Computed values

| formula | case | method | remark | electric quadrupole coupling constant C_Q of the O-17 nucleus [MHz] | EFG asymmetry parameter η |
|---|---|---|---|---|---|
| low-density non-crystalline InGaZnO4 (mass density 5.53 g/cm³) | O atom (neighbours Ga at 1.88 Å (which has 4 O), In at 2.12 Å (5 O), In at 2.18 Å (5 O); 2.89 Å from the defect) at an O vacancy (charge +2; the missing O was bonded to 3 In; nearest metals In at 2.3 Å, In at 2.4 Å, In at 3.0 Å, Ga at 3.5 Å and In at 3.6 Å) | LAK on r2SCAN geometries | such values missed their lab check; a learned potential made the glass; includes a lasting rearrangement of the glass; the sign means little, as η is near 1 | -4.04 | 0.98 |